Calculated properties

| Compound | Symmetry | Theory | Result |
|---|---|---|---|
| C₁₈H₂₆N₂O₁₄S₂ | P1̄, No. 2 | r2SCAN+rVV10 | mean atomic volume 8.8 Å³/atom |
| RbPbIrCl₆ | P3̄1c, No. 163 | r2SCAN+rVV10 | per-atom electron population of the occupied Rb(4p) states 6.0; normalized first moment of the occupied Rb 4p projected density of states about the VBM -10.07 eV; per-atom electron population of the occupied Pb(6s) states 2.0; normalized first moment of the occupied Pb 6s projected density of states about the VBM -6.98 eV; per-atom electron population of the occupied Pb(6p) states 1.2; per-atom electron population of the occupied Ir(5d) states 7.4 |
| La₆NiZn₅ | Immm, No. 71 | r2SCAN | ε_2^inter(0.5 eV) 84; ε_2^inter(0.75 eV) 40; ε_2^inter(1 eV) 29; ε_2^inter(1.25 eV) 29; ε_2^inter(1.5 eV) 25; ε_2^inter(2 eV) 21 |
| SrPt₄Zn₈ | I4/mmm, No. 139 | r2SCAN | Sr-site V_zz 4.74 ×10²¹ V/m²; Sr quadrupolar asymmetry parameter η_Q 0.00; absolute value of eQV_zz/h at the strontium nucleus 34.9 MHz; highest nuclear quadrupole resonance frequency of strontium 5.82 MHz |
| Cs3Cu3P2 | R-3m | r2SCAN+rVV10 | m_h (∥ ab) 1.3 m0; hole effective mass along [001] 1.3 m0 |
| Au₆InSb | P4/mmm, No. 123 | r2SCAN | PDOS(E_F) of gold 5d orbitals per eV per atom of Au 0.090; PDOS(E_F) of indium 5s orbitals per eV per atom of In 0.19; PDOS(E_F) of indium 5p orbitals per eV per atom of In 0.39; PDOS(E_F) of antimony 5s orbitals per eV per atom of Sb 0.10; PDOS(E_F) of antimony 5p orbitals per eV per atom of Sb 0.54 |
| Y₅Mg₄Ru | P4/mmm, No. 123 | r2SCAN | bare intraband plasma frequency ħω_p 3.12 eV; lowest plasmon frequency 11.70 eV; quasi-static Q_LSPR (−ε_1/ε_2) at 633 nm 0.14; solar absorptance at zero transmittance 44 %; daylight transmittance of a 10 nm film 32 %; width of the photon-energy range with hyperbolic dispersion 0.00 eV |
| Ba₂NiAuAs₂ | P6̄m2, No. 187 | r2SCAN+rVV10 | modulus of rigidity (G) 32.5 GPa; E 83.5 GPa; Poisson's ratio 0.29; ρ 7.37 g/cm3; bulk modulus of elasticity 63.8 GPa; universal anisotropy index (5G_V/G_R + K_V/K_R − 6) 0.11 |